beta-Si3N4, Ti–Ge defect pair (Ti_{Si}–Ge_{Si}) by HSE -> (0/1-) thermodynamic transition level above the valence band edge 3.62 eV, (0/1-) thermodynamic transition level below the conduction band edge 2.16 eV
monoclinic NaYPO4F (C2/m), Zr dopant on an Y site (Zr_{Y}) by r2SCAN with HSE06 band edges -> (1+/0) thermodynamic transition level above the valence band edge 5.39 eV, (1+/0) thermodynamic transition level below the conduction band edge 2.12 eV, (0/1-) thermodynamic transition level above the valence band edge 6.92 eV, (0/1-) thermodynamic transition level below the conduction band edge 0.60 eV